Formula, Space group, Case, Functional, Result
strontium calcium nitride SrCa2N2, "P-3m1, #164", -, r²SCAN, K0 70 GPa
S1 Se5 Sn1 Zr2, "Cm, #8", (001) plane strained biaxially by +0.8%, PET-MAD-S 1.6+D3(BJ) (machine-learned potential), mean atomic volume 25.5 Å3/atom
C6H9N3Se2, P21, -, LDA, directionally averaged hole effective mass (harmonic mean) 1.893 m0
Ag1 C1 N1 O1, "Cmcm, #63", at 6 GPa, rev-vdW-DF2, mean atomic volume 12.5 Å3/atom